{"compound": "amorphous InGaZnO4", "system": "Zn atom (bonded to 4 O; 2.81 Å from the defect) at an O vacancy holding two H (charge +2; as one H on metal and a hydroxyl; the missing O was bonded to 3 In and 1 Zn; nearest metals In at 2.0 Å, In at 2.3 Å, In at 2.4 Å, Zn at 2.4 Å and Zn at 3.0 Å)", "method": "LAK on r2SCAN geometries", "remark": "such values missed their lab check; a learned potential made the glass", "C_Q(⁶⁷Zn) [MHz]": 28.7}